DFT results

Crystal	Symmetry	Theory	Calculated direct gap Eg,dir [eV]
tetragonal YSc3GaN5	I4mm	rSCAN	0.526